Relaxed structures from a DFT study of interstitial Zn at the As core of the Frank partial of vacancy type in GaAs (F-43m)

They can include metastable forms and reference structures, such as a clean host or a free molecule. Learned potentials proposed many of the starting structures, and made any amorphous part.

The defect in the dipole's cell (As308Ga308Zn, charge -1, net moment 1 μB), relaxed in r2SCAN:
617
Lattice="21.3215 -21.2769 -1.8854 20.0624 21.2769 1.9412 0 0 16.0337" pbc="T T T"
As 23.97 -11.881 0.048
Ga 26.287 -11.042 0.028
As 26.291 -8.584 0.032
Ga 28.538 -7.617 0.007
As 33.067 -7.46 0.032
Ga 7.87 -6.609 0.037
As 28.513 -5.208 0.021
Ga 24.01 -4.545 0.04
As 7.917 -4.146 0.029
Ga 30.556 -3.884 0.033
As 35.278 -3.74 0.048
Ga 10.285 -3.557 0.031
Ga 3.356 -2.959 0.022
As 24.107 -2.111 0.038
Ga 29.546 -1.701 0.033
Ga 26.369 -1.225 0.02
As 3.501 -0.477 0.025
As 37.705 -0.36 0.045
As 19.105 -18.348 0.088
Ga 21.495 -17.588 0.09
As 21.584 -15.124 0.07
Ga 23.944 -14.347 0.057
Ga 16.946 -14.103 0.074
As 17.001 -11.638 0.067
Ga 19.347 -10.952 0.063
Ga 12.43 -10.394 0.071
As 19.38 -8.502 0.06
As 12.442 -7.941 0.08
Ga 21.701 -7.758 0.051
Ga 14.809 -7.383 0.056
Ga 35.271 -6.267 0.05
As 21.71 -5.312 0.051
As 14.839 -4.952 0.053
Ga 17.186 -4.331 0.064
Ga 37.636 -2.857 0.052
As 17.248 -1.912 0.079
Ga 19.561 -1.177 0.062
Ga 12.717 -0.655 0.134
As 12.681 1.738 0.904
Ga 10.253 0.776 1.621
Ga 9.459 7.572 1.8
As 14.092 7.646 1.925
As 9.528 10.03 1.88
As 16.305 11.02 1.949
Ga 11.682 11.328 1.913
Ga 27.453 -14.282 2.042
As 27.469 -11.782 2.044
Ga 29.683 -10.623 2.02
As 29.758 -8.16 2.033
Ga 25.151 -7.768 2.039
As 8.961 -7.562 2.047
Ga 31.891 -6.789 2.04
As 25.153 -5.317 2.04
Ga 27.411 -4.388 2.025
As 31.888 -4.278 2.039
As 4.491 -3.847 2.03
Ga 6.873 -3.156 2.036
Ga 34.053 -2.939 2.045
As 27.733 -1.957 2.028
Ga 22.998 -1.25 2.045
As 7.09 -0.663 2.029
As 34.062 -0.31 2.037
Ga 4.784 0.296 2.037
Ga 38.951 0.448 2.045
Ga 31.875 0.992 2.027
As 22.995 1.177 2.043
Ga 25.301 1.954 2.031
As 4.976 2.807 2.011
As 32.156 3.475 2.019
Ga 7.39 3.619 2.016
Ga 34.541 4.029 2.021
As 25.304 4.361 2.021
As 18.544 4.521 2.044
Ga 27.648 4.93 2.018
Ga 20.83 5.303 2.025
As 7.349 6.196 1.951
As 34.651 6.516 2.01
As 27.726 7.363 2.002
As 20.848 7.742 1.991
Ga 30.104 7.869 2.005
Ga 23.162 8.483 1.995
Ga 16.335 8.578 1.962
As 30.125 10.325 1.995
As 23.19 10.925 1.98
Ga 25.53 11.613 1.985
Ga 18.61 11.862 1.962
As 25.567 14.058 1.974
As 18.634 14.317 1.952
Ga 20.975 15.101 1.962
As 21.043 17.56 1.953
As 22.678 -18.412 2.101
Ga 17.937 -17.495 2.091
As 25.115 -15.152 2.069
As 18.063 -15.016 2.077
Ga 20.425 -14.283 2.075
As 20.48 -11.819 2.065
As 13.547 -11.335 2.065
Ga 22.816 -11.05 2.055
Ga 15.899 -10.716 2.071
As 22.842 -8.591 2.052
As 15.923 -8.266 2.07
Ga 18.269 -7.625 2.065
Ga 11.317 -6.973 2.069
As 18.295 -5.188 2.067
As 11.336 -4.505 2.084
Ga 20.608 -4.457 2.057
Ga 13.737 -4.124 2.074
As 20.693 -2.019 2.058
As 13.753 -1.729 2.103
Ga 16.113 -1.094 2.09
As 16.272 1.304 2.098
Ga 18.537 2.09 2.061
Ga 13.989 5.25 2.134
As 11.567 4.744 2.524
As 12.777 1.504 3.432
As 10.847 6.878 3.666
Ga 12.894 8.273 3.906
As 12.889 10.706 3.924
As 15.146 14.244 3.942
As 17.499 17.594 3.945
As 19.967 20.872 3.939
Ga 26.272 -11.038 4.049
As 26.28 -8.579 4.048
As 12.455 -7.949 4.048
Ga 28.512 -7.583 4.029
As 33.073 -7.473 4.042
As 28.498 -5.185 4.038
Ga 24.014 -4.547 4.047
Ga 30.554 -3.881 4.04
As 35.277 -3.741 4.047
Ga 3.345 -2.964 4.024
As 24.11 -2.113 4.05
Ga 29.545 -1.699 4.017
Ga 26.373 -1.23 4.042
As 3.465 -0.48 4.007
As 37.703 -0.358 4.047
Ga 1.142 0.391 4
As 30.535 0.499 4.036
Ga 35.357 0.511 4.032
As 26.402 1.15 4.044
Ga 21.868 2.018 4.049
Ga 15.078 2.117 4.041
As 35.616 3.043 4.029
Ga 3.755 3.643 3.99
As 28.737 4.118 4.041
As 21.919 4.452 4.037
Ga 31.125 4.481 4.035
Ga 24.224 5.194 4.042
Ga 17.439 5.346 4.047
As 31.212 6.938 4.014
Ga 33.576 7.483 4.016
As 24.274 7.623 3.999
As 17.44 7.778 3.986
Ga 26.613 8.28 3.985
Ga 19.736 8.584 3.997
As 26.643 10.712 3.983
As 19.747 11.031 3.974
Ga 29.017 11.259 3.995
Ga 15.128 11.766 3.951
Ga 22.073 11.794 3.981
As 22.115 14.247 3.97
Ga 24.468 14.965 3.979
Ga 17.464 15.125 3.954
Ga 19.87 18.395 3.952
As 19.103 -18.348 4.1
Ga 21.493 -17.588 4.105
As 21.579 -15.124 4.084
Ga 23.936 -14.347 4.076
Ga 16.945 -14.11 4.079
As 23.96 -11.881 4.064
As 17.002 -11.645 4.071
Ga 19.348 -10.955 4.07
Ga 12.44 -10.397 4.06
As 19.383 -8.505 4.066
Ga 21.704 -7.76 4.058
Ga 14.817 -7.376 4.085
Ga 7.863 -6.634 4.054
Ga 35.272 -6.269 4.056
As 21.715 -5.314 4.058
As 14.847 -4.942 4.099
Ga 17.195 -4.333 4.079
As 7.9 -4.167 4.054
Ga 37.634 -2.855 4.059
As 17.269 -1.913 4.077
Ga 19.576 -1.171 4.061
Ga 12.711 -0.8 4.142
Ga 8.222 0.096 4.106
As 19.571 1.26 4.093
As 8.544 2.611 4.058
As 15.178 4.508 4.091
Ga 10.271 -3.645 4.168
Ga 11.018 3.106 4.257
As 10.347 -1.223 4.799
Ga 28.616 1.829 4.797
Ga 9.556 7.321 5.793
As 9.596 9.873 5.835
As 7.342 6.15 5.906
As 13.994 7.523 5.94
Ga 11.682 11.305 5.926
As 27.485 -11.804 6.039
Ga 29.713 -10.671 5.959
As 29.772 -8.191 6.005
Ga 31.889 -6.787 6.038
Ga 27.409 -4.378 6.045
As 31.888 -4.273 6.045
As 4.468 -3.852 6.036
As 27.75 -1.95 6.044
As 34.124 -0.34 6.045
Ga 4.658 0.327 6.024
Ga 31.934 0.871 6.036
Ga 25.228 1.913 6.038
As 4.944 2.813 6.002
As 32.153 3.411 6.027
Ga 7.368 3.597 6.027
Ga 34.527 4.019 6.031
As 25.346 4.342 6.027
Ga 27.674 5.063 6.023
Ga 20.812 5.291 6.042
As 34.65 6.506 6.022
As 27.712 7.459 6.01
As 20.859 7.733 5.998
Ga 30.108 7.886 6.012
Ga 16.249 8.512 5.981
Ga 23.17 8.482 6.002
As 30.134 10.337 6.002
As 23.189 10.922 5.987
As 16.281 10.975 5.961
Ga 25.534 11.588 5.994
Ga 18.59 11.839 5.974
As 25.563 14.038 5.986
As 18.623 14.301 5.962
Ga 20.966 15.092 5.97
As 21.034 17.553 5.961
As 22.685 -18.412 6.114
Ga 17.934 -17.493 6.101
As 25.135 -15.154 6.076
As 18.058 -15.014 6.089
Ga 20.419 -14.281 6.086
Ga 27.492 -14.312 6.052
As 20.476 -11.817 6.077
As 13.541 -11.326 6.074
Ga 22.811 -11.047 6.068
Ga 15.901 -10.736 6.077
As 22.84 -8.588 6.064
As 15.931 -8.293 6.075
Ga 25.147 -7.762 6.052
As 8.975 -7.577 6.056
Ga 18.273 -7.635 6.074
Ga 11.361 -7.094 6.074
As 25.152 -5.311 6.053
As 18.3 -5.201 6.077
As 11.409 -4.667 6.08
Ga 20.61 -4.465 6.065
Ga 13.745 -4.019 6.102
Ga 6.839 -3.169 6.056
Ga 34.068 -2.955 6.052
As 20.679 -2.031 6.068
As 13.857 -1.574 6.149
Ga 22.985 -1.261 6.055
Ga 16.207 -1.042 6.089
As 6.921 -0.64 6.069
Ga 38.945 0.448 6.057
As 22.951 1.166 6.05
As 16.072 1.362 6.145
Ga 18.4 2.106 6.084
As 18.513 4.532 6.071
Ga 13.899 5.075 6.077
As 12.11 3.437 6.386
As 10.379 -1.195 7.346
Ga 28.617 1.83 7.27
As 10.704 6.852 7.848
Ga 12.826 8.194 7.938
As 12.872 10.657 7.935
Ga 26.285 -11.041 8.047
As 26.289 -8.582 8.049
Ga 28.536 -7.616 8.023
As 33.067 -7.461 8.048
As 28.511 -5.207 8.038
As 7.916 -4.175 8.041
Ga 10.282 -3.624 7.986
Ga 3.348 -2.961 8.04
Ga 29.546 -1.7 8.049
Ga 26.372 -1.225 8.039
As 3.471 -0.476 8.043
Ga 8.318 0.188 7.954
Ga 1.144 0.392 8.024
As 30.534 0.499 8.036
As 26.404 1.155 8.033
As 35.614 3.041 8.037
Ga 3.768 3.643 8.009
As 28.737 4.123 8.01
As 21.927 4.449 8.04
Ga 31.125 4.48 8.016
Ga 24.229 5.192 8.014
As 31.212 6.937 8.015
Ga 33.574 7.489 8.021
As 24.272 7.621 8.012
As 17.448 7.776 7.981
Ga 26.611 8.275 8.031
Ga 19.741 8.581 7.991
As 26.64 10.706 8.01
As 19.748 11.028 7.979
Ga 29.014 11.248 8.007
Ga 15.107 11.75 7.956
Ga 22.073 11.791 7.988
As 15.138 14.237 7.95
As 22.11 14.244 7.977
Ga 24.462 14.958 7.983
Ga 17.458 15.122 7.962
As 17.496 17.593 7.953
Ga 19.869 18.397 7.962
As 19.969 20.875 7.953
As 19.103 -18.348 8.107
Ga 21.493 -17.587 8.113
As 21.582 -15.122 8.089
Ga 23.942 -14.346 8.079
Ga 16.946 -14.105 8.094
As 23.968 -11.88 8.067
As 17.002 -11.641 8.088
Ga 19.347 -10.954 8.082
Ga 12.434 -10.411 8.088
As 19.381 -8.504 8.08
As 12.452 -7.962 8.097
Ga 21.702 -7.759 8.07
Ga 14.818 -7.396 8.072
Ga 7.869 -6.641 8.056
Ga 35.27 -6.268 8.067
As 21.712 -5.313 8.071
As 14.854 -4.967 8.075
Ga 24.011 -4.545 8.059
Ga 17.197 -4.335 8.08
Ga 30.556 -3.884 8.05
As 35.276 -3.741 8.065
Ga 37.633 -2.856 8.07
As 24.111 -2.111 8.057
As 17.263 -1.917 8.099
Ga 19.572 -1.178 8.081
Ga 12.695 -0.604 8.118
As 37.699 -0.36 8.064
Ga 35.354 0.51 8.06
As 19.579 1.254 8.055
Ga 21.873 2.015 8.055
As 8.58 2.813 8.051
As 15.114 4.517 8.12
Ga 17.388 5.345 8.081
Ga 14.955 2.113 8.238
Ga 10.724 4.337 8.171
As 12.604 1.732 8.898
Ga 9.468 7.561 9.805
As 14.091 7.65 9.942
As 9.531 10.022 9.893
Ga 11.682 11.326 9.929
Ga 29.682 -10.624 10.03
As 29.758 -8.16 10.047
Ga 27.412 -4.388 10.043
As 4.498 -3.84 10.041
Ga 6.89 -3.17 10.041
As 27.733 -1.957 10.047
As 7.127 -0.656 9.996
Ga 4.79 0.303 10.017
Ga 31.874 0.992 10.045
Ga 25.302 1.953 10.048
As 4.969 2.809 10.027
As 32.156 3.475 10.036
Ga 7.385 3.594 10.05
Ga 34.541 4.029 10.04
As 25.304 4.359 10.038
Ga 27.648 4.928 10.035
Ga 20.828 5.302 10.042
As 7.357 6.179 9.957
As 34.651 6.515 10.03
As 27.726 7.36 10.019
As 20.847 7.741 10.008
Ga 30.105 7.864 10.021
Ga 23.16 8.48 10.012
Ga 16.335 8.578 9.979
As 30.126 10.317 10.012
As 23.188 10.922 9.997
As 16.305 11.021 9.966
Ga 25.528 11.606 10.003
Ga 18.61 11.862 9.979
As 25.564 14.051 9.991
As 18.634 14.317 9.969
Ga 20.974 15.101 9.979
As 21.038 17.56 9.97
As 22.683 -18.414 10.119
Ga 17.937 -17.495 10.11
As 25.12 -15.157 10.085
As 18.063 -15.016 10.097
Ga 20.425 -14.283 10.095
Ga 27.46 -14.293 10.054
As 20.48 -11.819 10.085
As 27.471 -11.788 10.056
As 13.546 -11.335 10.089
Ga 22.816 -11.05 10.074
Ga 15.898 -10.717 10.09
As 22.842 -8.591 10.071
As 15.923 -8.268 10.092
Ga 25.151 -7.768 10.057
As 8.964 -7.573 10.065
Ga 18.269 -7.626 10.084
Ga 11.318 -6.976 10.068
Ga 31.891 -6.789 10.056
As 25.153 -5.317 10.059
As 18.296 -5.19 10.089
As 11.331 -4.51 10.069
Ga 20.609 -4.458 10.077
As 31.888 -4.279 10.056
Ga 13.731 -4.12 10.077
Ga 34.052 -2.939 10.062
As 20.695 -2.021 10.078
As 13.735 -1.726 10.073
Ga 23 -1.251 10.064
Ga 16.098 -1.087 10.088
As 34.062 -0.309 10.056
Ga 38.944 0.449 10.064
As 22.997 1.176 10.06
As 16.266 1.308 10.105
Ga 18.527 2.091 10.076
As 18.542 4.521 10.06
Ga 13.989 5.256 10.145
As 11.57 4.737 10.564
As 12.756 1.492 11.405
As 10.846 6.879 11.683
Ga 12.893 8.273 11.924
As 12.889 10.706 11.941
Ga 28.513 -7.584 12.044
Ga 3.354 -2.964 12.042
Ga 29.545 -1.699 12.033
As 3.482 -0.481 12.003
Ga 1.154 0.389 12.005
Ga 15.043 2.11 12.033
As 35.615 3.043 12.048
Ga 3.763 3.637 12.021
As 31.211 6.938 12.033
Ga 33.575 7.483 12.036
As 24.273 7.621 12.016
As 17.439 7.777 12.003
Ga 26.612 8.277 12.002
Ga 19.735 8.584 12.014
As 26.642 10.708 12
As 19.747 11.031 11.99
Ga 29.017 11.251 12.012
Ga 15.128 11.765 11.968
Ga 22.074 11.795 11.998
As 15.145 14.244 11.959
As 22.118 14.25 11.986
Ga 24.473 14.967 11.996
Ga 17.463 15.124 11.971
As 17.498 17.593 11.962
Ga 19.868 18.395 11.971
As 19.957 20.872 11.959
As 19.107 -18.349 12.117
Ga 21.498 -17.592 12.123
As 21.582 -15.126 12.101
Ga 23.941 -14.351 12.092
Ga 16.945 -14.109 12.098
As 23.962 -11.883 12.08
As 17.001 -11.644 12.091
Ga 19.347 -10.954 12.089
Ga 26.275 -11.042 12.062
Ga 12.435 -10.381 12.079
As 26.282 -8.582 12.063
As 19.381 -8.504 12.086
As 12.444 -7.929 12.068
Ga 21.703 -7.76 12.076
As 33.073 -7.473 12.058
Ga 14.808 -7.365 12.1
Ga 7.859 -6.636 12.067
Ga 35.272 -6.269 12.073
As 21.714 -5.314 12.077
As 28.499 -5.186 12.054
As 14.831 -4.93 12.114
Ga 24.014 -4.547 12.065
Ga 17.181 -4.328 12.092
As 7.9 -4.177 12.061
Ga 30.555 -3.881 12.058
As 35.277 -3.741 12.064
Ga 10.262 -3.605 12.136
Ga 37.635 -2.855 12.077
As 24.109 -2.114 12.069
As 17.251 -1.91 12.081
Ga 19.562 -1.172 12.073
Ga 26.372 -1.231 12.061
Ga 12.65 -0.813 12.087
As 37.704 -0.358 12.067
Ga 8.291 0.065 12.071
As 30.534 0.499 12.054
Ga 35.357 0.511 12.051
As 26.403 1.15 12.061
As 19.572 1.259 12.102
Ga 21.868 2.017 12.064
As 8.562 2.587 12.061
As 28.737 4.118 12.058
As 15.174 4.502 12.104
As 21.918 4.451 12.053
Ga 31.124 4.48 12.053
Ga 24.223 5.192 12.058
Ga 17.433 5.344 12.062
Ga 11.03 3.073 12.279
As 10.338 -1.236 12.686
Ga 28.615 1.828 12.816
Ga 9.545 7.331 13.8
As 9.594 9.879 13.848
As 7.347 6.141 13.917
Ga 11.682 11.306 13.942
Ga 29.713 -10.669 13.975
As 29.772 -8.19 14.021
As 6.945 -0.658 14.013
Ga 4.698 0.299 14.016
As 4.97 2.796 14.02
As 32.153 3.411 14.045
Ga 7.406 3.577 14.046
Ga 34.526 4.02 14.05
As 25.345 4.342 14.044
Ga 27.674 5.064 14.04
As 34.649 6.508 14.041
As 13.992 7.517 13.957
As 27.712 7.46 14.027
As 20.858 7.732 14.014
Ga 30.107 7.889 14.03
Ga 16.247 8.51 13.997
Ga 23.169 8.481 14.018
As 30.132 10.34 14.023
As 23.187 10.92 14.004
As 16.28 10.973 13.978
Ga 25.531 11.586 14.01
Ga 18.589 11.839 13.99
As 25.561 14.035 14.002
As 18.624 14.301 13.978
Ga 20.967 15.092 13.986
As 21.039 17.553 13.975
As 22.696 -18.415 14.129
Ga 17.935 -17.494 14.117
As 25.14 -15.16 14.091
As 18.06 -15.014 14.105
Ga 20.421 -14.282 14.102
Ga 27.495 -14.315 14.065
As 20.477 -11.817 14.093
As 27.487 -11.806 14.053
As 13.537 -11.316 14.092
Ga 22.812 -11.047 14.083
Ga 15.897 -10.727 14.094
As 22.841 -8.588 14.081
As 15.922 -8.283 14.092
Ga 25.148 -7.764 14.068
As 8.974 -7.563 14.075
Ga 18.266 -7.629 14.09
Ga 11.354 -7.04 14.093
Ga 31.89 -6.787 14.054
As 25.153 -5.313 14.07
As 18.29 -5.195 14.092
As 11.372 -4.613 14.104
Ga 20.603 -4.464 14.081
Ga 27.41 -4.38 14.062
As 31.889 -4.273 14.062
Ga 13.714 -3.997 14.114
As 4.475 -3.856 14.052
Ga 6.845 -3.152 14.052
Ga 34.069 -2.955 14.07
As 20.668 -2.029 14.082
As 27.75 -1.952 14.061
As 13.824 -1.554 14.128
Ga 22.977 -1.261 14.071
Ga 16.177 -1.056 14.095
As 34.124 -0.34 14.064
Ga 38.957 0.447 14.073
Ga 31.934 0.871 14.054
As 22.95 1.166 14.066
As 16.077 1.353 14.125
Ga 25.227 1.913 14.055
Ga 18.404 2.105 14.09
As 18.512 4.532 14.086
Ga 13.892 5.066 14.087
Ga 20.811 5.291 14.058
As 12.099 3.44 14.424
Ga 28.615 1.83 15.288
As 10.382 -1.144 15.585
As 10.69 6.888 15.864
Zn 8.191 0.093 15.962
Ga 1.169 0.386 16.039
As 26.403 1.155 16.05
Ga 3.782 3.633 16.021
As 28.736 4.125 16.028
Ga 31.125 4.482 16.033
Ga 24.229 5.193 16.031
As 31.211 6.94 16.033
Ga 33.572 7.497 16.039
As 24.272 7.622 16.028
As 17.449 7.779 15.998
Ga 12.829 8.197 15.954
Ga 26.612 8.279 16.048
Ga 19.743 8.583 16.008
As 12.872 10.659 15.953
As 26.641 10.71 16.026
As 19.748 11.029 15.996
Ga 29.013 11.261 16.025
Ga 15.107 11.751 15.973
Ga 22.073 11.792 16.005
As 15.139 14.238 15.967
As 22.11 14.243 15.994
Ga 24.46 14.959 16
Ga 17.46 15.122 15.978
As 17.5 17.594 15.969
Ga 19.876 18.396 15.978
As 19.986 20.874 15.967
As 30.533 0.499 16.053
Ga 35.358 0.51 16.075
As 19.577 1.255 16.067
Ga 21.871 2.015 16.071
As 8.635 2.836 16.097
As 35.616 3.041 16.053
As 21.927 4.449 16.056
As 15.116 4.533 16.134
Ga 17.396 5.35 16.096
Ga 15.041 2.132 16.223
Ga 10.685 4.401 16.161
